First-principles data

Within r²SCAN+U, from the elastic constants, Au2Gd4O9 (#60) is found to have a longitudinal elastic wave velocity of the polycrystalline aggregate of 4.76 km s⁻¹, a polycrystalline shear wave velocity vs of 2.51 km s⁻¹ and a θD from the elastic constants Cij of 348 K.

O6PdV2 (#2) was studied in r²SCAN+U, from the elastic constants, where its longitudinal elastic wave velocity of the polycrystalline aggregate equals 5.28 km s⁻¹, its polycrystalline shear wave velocity vs equals 3.03 km s⁻¹ and its θD from the elastic constants Cij equals 418 K.

CdCs2SnTe4 (#121) was studied in r²SCAN, from the elastic constants, where its longitudinal elastic wave velocity of the polycrystalline aggregate equals 2.33 km s⁻¹, its polycrystalline shear wave velocity vs equals 1.32 km s⁻¹ and its θD from the elastic constants Cij equals 125 K.

Within r²SCAN, from the elastic constants, CsCd4As3 (P4/mmm) is found to have a longitudinal elastic wave velocity of the polycrystalline aggregate of 2.94 km s⁻¹, a polycrystalline shear wave velocity vs of 1.65 km s⁻¹ and a θD from the elastic constants Cij of 177 K.

Gd3O3Sb (#12) was studied in r²SCAN, from the elastic constants, where its longitudinal elastic wave velocity of the polycrystalline aggregate equals 4.52 km s⁻¹, its polycrystalline shear wave velocity vs equals 2.39 km s⁻¹ and its θD from the elastic constants Cij equals 297 K.

Within r²SCAN+U, from the elastic constants, BaNiO6SrW (#216) is found to have a longitudinal elastic wave velocity of the polycrystalline aggregate of 5.93 km s⁻¹, a polycrystalline shear wave velocity vs of 3.32 km s⁻¹ and a θD from the elastic constants Cij of 470 K.

Within r²SCAN, from the elastic constants, ordered Mg0.5Zn0.5O (#33) is found to have a longitudinal elastic wave velocity of the polycrystalline aggregate of 6.80 km s⁻¹, a polycrystalline shear wave velocity vs of 3.28 km s⁻¹ and a θD from the elastic constants Cij of 482 K.

MgSe3Zn2 (#9) was studied in r²SCAN, from the elastic constants, where its longitudinal elastic wave velocity of the polycrystalline aggregate equals 4.50 km s⁻¹, its polycrystalline shear wave velocity vs equals 2.32 km s⁻¹ and its θD from the elastic constants Cij equals 266 K.

Within r²SCAN+rVV10, from the elastic constants, ordered Mg0.5Hg0.5Te (#122) is found to have a longitudinal elastic wave velocity of the polycrystalline aggregate of 3.14 km s⁻¹, a polycrystalline shear wave velocity vs of 1.49 km s⁻¹ and a θD from the elastic constants Cij of 152 K.

chalcopyrite As2BeSi was studied in r²SCAN, from the elastic constants, where its longitudinal elastic wave velocity of the polycrystalline aggregate equals 6.42 km s⁻¹, its polycrystalline shear wave velocity vs equals 3.95 km s⁻¹ and its θD from the elastic constants Cij equals 484 K.

ordered Mg0.2Zn0.8O (#156) was studied in r²SCAN, from the elastic constants, where its longitudinal elastic wave velocity of the polycrystalline aggregate equals 6.28 km s⁻¹, its polycrystalline shear wave velocity vs equals 2.92 km s⁻¹ and its θD from the elastic constants Cij equals 429 K.

Within r²SCAN, from the elastic constants, AlO6TeY (#163) is found to have a longitudinal elastic wave velocity of the polycrystalline aggregate of 7.28 km s⁻¹, a polycrystalline shear wave velocity vs of 4.04 km s⁻¹ and a θD from the elastic constants Cij of 581 K.

Si2Se (Cmcm) was studied in r²SCAN, from the elastic constants, where its longitudinal elastic wave velocity of the polycrystalline aggregate equals 4.22 km s⁻¹, its polycrystalline shear wave velocity vs equals 2.56 km s⁻¹ and its θD from the elastic constants Cij equals 256 K.

Within r²SCAN, from the elastic constants, CaO8Te3 (#15) is found to have a longitudinal elastic wave velocity of the polycrystalline aggregate of 4.73 km s⁻¹, a polycrystalline shear wave velocity vs of 2.85 km s⁻¹ and a θD from the elastic constants Cij of 384 K.

Within r²SCAN+U, from the elastic constants, Cu3O6V (#36) is found to have a longitudinal elastic wave velocity of the polycrystalline aggregate of 4.79 km s⁻¹, a polycrystalline shear wave velocity vs of 2.69 km s⁻¹ and a θD from the elastic constants Cij of 366 K.

AlAsO3 (#148) was studied in r²SCAN+rVV10, from the elastic constants, where its longitudinal elastic wave velocity of the polycrystalline aggregate equals 5.16 km s⁻¹, its polycrystalline shear wave velocity vs equals 3.06 km s⁻¹ and its θD from the elastic constants Cij equals 315 K.

Within r²SCAN, from the elastic constants, Bi2O5Ti (#36) is found to have a longitudinal elastic wave velocity of the polycrystalline aggregate of 3.54 km s⁻¹, a polycrystalline shear wave velocity vs of 2.31 km s⁻¹ and a θD from the elastic constants Cij of 300 K.